{"compound": "WVCO", "space_group": "P3m1, trigonal", "method": "DFT (PBE)", "density of states within about 0.2 eV of the Fermi level [states/eV per atom]": 0.897, "mean Fermi velocity [10⁵ m/s]": 1.836, "elastic constant C11 [GPa]": 273.3, "elastic constant C12 [GPa]": 161.7, "elastic constant C13 [GPa]": 186.3, "elastic constant C33 [GPa]": 503.8}
{"compound": "WTaC2", "space_group": "P4/mmm, tetragonal", "system": "(001) plane strained biaxially by +1.2%", "method": "DFT (PBEsol)", "density of states within about 0.2 eV of the Fermi level [states/eV per atom]": 0.395, "mean Fermi velocity [10⁵ m/s]": 8.498, "mean in-plane stress, positive in tension [GPa]": 10.13}
{"compound": "In2Ca", "space_group": "P63/mmc, hexagonal", "system": "(0001) plane strained biaxially by +2.4%", "method": "r2SCAN meta-GGA", "density of states within about 0.2 eV of the Fermi level [states/eV per atom]": 0.152, "energy relative to the unstrained cell [meV/atom]": 10.90, "mean in-plane stress, positive in tension [GPa]": 2.561}
{"compound": "RhSr2O4", "space_group": "I4/mmm, tetragonal", "system": "at p = 6 GPa", "method": "DFT (PBE)", "density of states within about 0.2 eV of the Fermi level [states/eV per atom]": 0.429, "spin polarisation near the Fermi level [%]": -39.29, "largest spin moment on one atom [μB]": 0.634}